First-principles data

Within PBEsol ΔSCF on r²SCAN+rVV10 geometries, a C atom (in CH3; bonded to 3 H, and to 3 W of the surface; one of 2 alike) of reacted AlMe3 (split into CH3Al (on W) and 2 × CH3 (on W)) on bare W(110) surface (coverage = 0.88/nm2) (remark: its lab check passed, but had no case like this; other products may be lower) is found to have a core-level C 1s binding energy (from the Fermi level, calibrated to one measured line) of 284.47 eV.
A C atom (in C8H24N4Ta; bonded to 3 H and N; one of 8 alike) of reacted Ta(NMe2)5 (split into C8H24N4Ta (on Ru) and C2H6N (on Ru)) on bare Ru(0001) (coverage 0.99 per nm²) was studied in r²SCAN ΔSCF on r²SCAN+rVV10 geometries (remark: its lab check passed, but had no case like this; other products may be lower), where its core-level C 1s binding energy (from the Fermi level, calibrated to one measured line) equals 285.68 eV.
Within PBEsol ΔSCF on r²SCAN+rVV10 geometries, a C atom (in C9H23HfN3; bonded to 3 H and N; C-N 1.45 Å; one of 2 alike) of the adsorbed product of the step O-Hf(NEtMe)3* + H → O-Hf(NEtMe)2(NMeCHMe)* + H2 (earlier: Hf(NEtMe)4 binds at O-H and loses NEtMe as HNEtMe) on α-cristobalite SiO2(101) with 4.9 single silanols per nm² (coverage 0.61 per nm²) (remark: its lab check passed, but had no case like this; the product may have lower forms) is found to have a core-level C 1s binding energy (from the vacuum level of the adsorbate-free surface, calibrated to one measured line) of 290.57 eV.
A C atom (bonded to 2 H, C and I) of intact adsorbed EtI on surface-hydroxylated m-HfO₂(1̄11) (2.3 OH_t and 2.3 OH_br per nm²) (coverage = 0.76/nm2) was studied in HSE06 ΔSCF on r²SCAN+rVV10 geometries (remark: its lab check passed, but had no case like this), where its core-level C 1s binding energy (from the vacuum level of the adsorbate-free surface, calibrated to one measured line) equals 290.89 eV.
A surface C atom (bonded to 4 C; 0.5 Å below the surface's top heavy atom; one of 16 alike) of diamond(111), with one H on each top C atom was studied in r²SCAN ΔSCF on r²SCAN+rVV10 geometries, where its core-level C 1s binding energy (from the vacuum level, calibrated to one measured line) equals 288.39 eV, its core-level C 1s binding-energy shift (relative to the substrate's own line) equals 0.20 eV, its initial-state part of the C 1s shift (relative to the substrate's own line) equals 0.02 eV and its final-state (screening) part of the C 1s shift (relative to the substrate's own line) equals 0.18 eV.
Within RPBE ΔSCF on r²SCAN+rVV10 geometries, a C atom (bonded to 3 H and Al, and to Rh of the surface; one of 2 alike) of intact adsorbed AlHMe2 on bare Rh(111) (coverage 1.01 per nm²) (remark: its lab check passed, but had no case like this; at best metastable, as a reacted form is lower) is found to have a core-level C 1s binding energy (from the Fermi level, calibrated to one measured line) of 283.68 eV.
Within PBEsol ΔSCF on r²SCAN+rVV10 geometries, a C atom (in C4F4; bonded to 2 C, and to Ni and Al of the surface) of reacted hexafluorobutadiene (split into 2 × F (on Al) and C4F4 (on Al and Ni)) on bare NiAl(110) (coverage 1.08 per nm²) (remark: its lab check passed, but had no case like this; other products may be lower) is found to have a core-level C 1s binding energy (from the Fermi level, calibrated to one measured line) of 284.32 eV.
A C atom (in C4F3; bonded to C, and to 2 Ru and Al of the surface) of reacted hexafluorobutadiene (split into 3 × F (on Al and Ru) and C4F3 (on Al and Ru)) on pristine RuAl (110) facet (coverage = 1.00/nm2) was studied in PBEsol ΔSCF on r²SCAN+rVV10 geometries (remark: its lab check passed, but had no case like this; other products may be lower), where its core-level C 1s binding energy (from the Fermi level, calibrated to one measured line) equals 283.55 eV.
A C atom (bonded to 2 H, O and C) of intact adsorbed EtOH on bare α-Al2O3(0001) (coverage 0.73 per nm²) was studied in r²SCAN ΔSCF on r²SCAN+rVV10 geometries, where its core-level C 1s binding energy (from the vacuum level of the adsorbate-free surface, calibrated to one measured line) equals 292.58 eV.
A C atom (in C6H20N3Sn, which has no bond to the surface; bonded to 3 H and N; one of 6 alike) of reacted Sn(NMe2)4 (split into C6H20N3Sn (with H2 from the slab, with no bond to the surface) and C2H7N (with H from the slab, with no bond to the surface)) on TiN(111), with a full layer of O in the places of the next N, and H on one O in three (coverage 1.08 per nm²) was studied in RPBE ΔSCF on r²SCAN+rVV10 geometries (remark: its lab check passed, but had no case like this; an idealized termination; other products may be lower; the hole is probably overscreened in this small cell), where its core-level C 1s binding energy (from the Fermi level, calibrated to one measured line) equals 286.55 eV.
Within PBEsol ΔSCF on r²SCAN+rVV10 geometries, a C atom (in C5H8O2; bonded to 2 C and O) of reacted acetylacetone (enol) (inserted into a surface Si-Si bond) on Si(100)-(2×1):H,OH with one of each on every dimer and all OH along the same edge of the row (coverage = 0.85/nm2) (remark: other products may be lower) is found to have a core-level C 1s binding energy (from the vacuum level of the adsorbate-free surface, calibrated to one measured line) of 290.66 eV.
A C atom (in CH3Zn; bonded to 3 H and Zn) of reacted ZnMe2 (split into CH3Zn (on Ir) and CH3 (on Ir)) on p(2×2)-O/Ir(111) (0.25 ML, fcc hollow) (coverage = 0.98/nm2) was studied in PBEsol ΔSCF on r²SCAN+rVV10 geometries (remark: its lab check passed, but had no case like this; other products may be lower), where its core-level C 1s binding energy (from the Fermi level, calibrated to one measured line) equals 282.79 eV.
A C atom (bonded to H and 2 C, and to Cu of the surface) of intact adsorbed hexafluoroacetylacetone (enol) on bare Cu(111) surface (coverage = 1.14/nm2) was studied in r²SCAN ΔSCF on r²SCAN+rVV10 geometries (remark: its lab check passed, but had no case like this), where its core-level C 1s binding energy (from the Fermi level, calibrated to one measured line) equals 284.21 eV.
Within PBEsol ΔSCF on r²SCAN+rVV10 geometries, a C atom (in C2H6In; bonded to 3 H and In; one of 2 alike) of the adsorbed product of the step O-H* + InMe3 → O-InMe2* + CH4 on hydroxylated anatase TiO₂(001) at a terminal OH coverage of 4.7 nm⁻² (coverage = 0.78/nm2) (remark: its lab check passed, but had no case like this; the real surface's full reconstruction is left out; the product may have lower forms) is found to have a core-level C 1s binding energy (from the vacuum level of the adsorbate-free surface, calibrated to one measured line) of 288.94 eV.
A C atom (in C9H17N2Zr; bonded to 3 H and N; one of 4 alike) of the adsorbed product of the step O-H* + ZrCp(NMe2)3 → O-Zr(C5H5)(NMe2)2* + HNMe2 on hydroxylated m-ZrO₂(1̄11) at a bridging OH coverage of 4.5 nm⁻² (coverage = 0.75/nm2) was studied in HSE06 ΔSCF on r²SCAN+rVV10 geometries (remark: its lab check passed, but had no case like this; the product may have lower forms), where its core-level C 1s binding energy (from the vacuum level of the adsorbate-free surface, calibrated to one measured line) equals 290.05 eV.
Within r²SCAN ΔSCF on r²SCAN+rVV10 geometries, a C atom (bonded to H and 2 C, and to Mo of the surface; one of 2 alike) of intact adsorbed RuCp2 on bare Mo(110) surface (coverage = 0.89/nm2) (remark: its lab check passed, but had no case like this; partly dissociated, with a bond stretched by over 18%) is found to have a core-level C 1s binding energy (from the Fermi level, calibrated to one measured line) of 283.84 eV.
Within r²SCAN ΔSCF on r²SCAN+rVV10 geometries, a C atom (bonded to H, O and 2 C) of intact adsorbed AlMe2(OiPr) on β-Si₃N₄ (0001) with surface densities of 6.0 nm⁻² for NH₂ and 6.0 nm⁻² for NH (coverage = 0.67/nm2) (remark: its lab check passed, but had no case like this) is found to have a core-level C 1s binding energy (from the vacuum level of the adsorbate-free surface, calibrated to one measured line) of 290.12 eV.
A C atom (in C2H6Ga; bonded to 3 H and Ga; C-Ga 1.96 Å) of reacted GaMe3 (split into C2H6Ga (on O) and CH3 (on Ga)) on clean amorphous InGaZnO₄ (coverage = 0.86/nm2) was studied in PBEsol ΔSCF on r²SCAN+rVV10 geometries (remark: its lab check passed, but had no case like this; one small patch, and a learned potential made the glass; other products may be lower), where its core-level C 1s binding energy (from the vacuum level of the adsorbate-free surface, calibrated to one measured line) equals 289.51 eV.
A C atom (in C2H5O; bonded to 3 H and C) of reacted EtOH (split into C2H5O (on Ga) and H (on N)) on bare GaN(10-10) (coverage 1.01 per nm²) was studied in PBEsol ΔSCF on r²SCAN+rVV10 geometries (remark: its lab check passed, but had no case like this; other products may be lower), where its core-level C 1s binding energy (from the vacuum level of the adsorbate-free surface, calibrated to one measured line) equals 289.42 eV.
A C atom (in CH3Al; bonded to 3 H and Al) of reacted AlHMe2 (split into CH3Al (on Co and Si), H (on Co and Si) and CH3 (on Si)) on bare CoSi2(111), ending in a Si-Co-Si trilayer (coverage 0.91 per nm²) was studied in RPBE ΔSCF on r²SCAN+rVV10 geometries (remark: its lab check passed, but had no case like this; other products may be lower), where its core-level C 1s binding energy (from the Fermi level, calibrated to one measured line) equals 283.18 eV.
Within PBEsol ΔSCF on r²SCAN+rVV10 geometries, a C atom (bonded to H and 2 C) of gaseous 2,2,6,6-tetramethyl-3,5-heptanedione (enol) (Hthd) (isolated molecule) is found to have a core-level C 1s binding energy (from the vacuum level, calibrated to one measured line) of 289.83 eV and a core-level C 1s binding-energy shift (relative to C bonded to 4 H in gaseous CH4) of -1.01 eV.
Within r²SCAN ΔSCF on r²SCAN+rVV10 geometries, a C atom (bonded to 3 C and La; one of 3 alike) of gaseous tris(isopropylcyclopentadienyl)lanthanum (La(iPrCp)3) (isolated molecule) (remark: its lab check passed, but lacked some of these elements) is found to have a core-level C 1s binding energy (from the vacuum level, calibrated to one measured line) of 289.38 eV, a core-level C 1s binding-energy shift (relative to C bonded to 4 H in gaseous CH4) of -1.47 eV, an initial-state part of the C 1s shift (relative to C bonded to 4 H in gaseous CH4) of 0.50 eV and a final-state (screening) part of the C 1s shift (relative to C bonded to 4 H in gaseous CH4) of -1.97 eV.
A C atom (in C2H3O2; bonded to 3 H and C) of reacted acetic acid (split into C2H3O2 (on Y) and H (on O)) on bixbyite Y₂O₃ exposing an adsorbate-free (111) plane (coverage = 0.52/nm2) was studied in PBEsol ΔSCF on r²SCAN+rVV10 geometries (remark: its lab check passed, but had no case like this; other products may be lower), where its core-level C 1s binding energy (from the vacuum level of the adsorbate-free surface, calibrated to one measured line) equals 290.47 eV.
Within HSE06 ΔSCF on r²SCAN+rVV10 geometries, a C atom (bonded to O, and to Al of the surface) of intact adsorbed CO on pristine AlN (101̄0) facet (coverage = 1.08/nm2) (remark: its lab check passed, but had no case like this; less sure, as electrons probably drifted into a level that the hole pulls down) is found to have a core-level C 1s binding energy (from the vacuum level of the adsorbate-free surface, calibrated to one measured line) of 293.37 eV.